Computed values

rev-vdW-DF2 run on saddle-point configuration for an inward H hop at the Cu(111) surface, the most weakly bound atom of an adsorbed layer of 15.8 H atoms/nm² (8 per cell), with the others left on the surface, between its most stable site up to 2.15 Å deep and that 2.15 to 4.3 Å deep (remark: the saddle leads to a state with another adatom moved) finished: largest displacement of a host atom (in the cell, from all its H atoms together) = 0.32 Å, strain energy of the host lattice (in the cell, from all its H atoms together) = 0.53 eV
rev-vdW-DF2 run on O at a subsurface interstitial site of the Al/Ir-terminated IrAl(110) surface, weakest-bound O at 9.8 atoms/nm² (5/cell), most stable subsurface site at depth ≤ 2.15 Å, others still adsorbed finished: largest displacement of a host atom (in the cell, from all its O atoms together) = 1.05 Å, strain energy of the host lattice (in the cell, from all its O atoms together) = 3.73 eV
rev-vdW-DF2 run on subsurface interstitial F under the Mo(110) surface, 1.8 F atoms/nm², most stable site 2.15 to 4.3 Å deep finished: largest displacement of a host atom = 0.44 Å, strain energy of the host lattice = 2.12 eV
rev-vdW-DF2 run on interstitial P in the subsurface of Si-terminated CoSi2(111), 2.0 P atoms/nm², lowest-energy site 2.58–5.16 Å below the surface (remark: metastable, as a structure with a displaced host atom lies over 1 eV lower) finished: largest displacement of a host atom = 0.51 Å, strain energy of the host lattice = 1.44 eV
rev-vdW-DF2 run on TS for B penetration into the Al/Ni-terminated NiAl(110) surface, boron coverage 1.4 nm⁻², connecting the most favorable sites at most 2.15 Å and 2.15–4.3 Å beneath the surface finished: largest displacement of a host atom = 0.51 Å, strain energy of the host lattice = 1.39 eV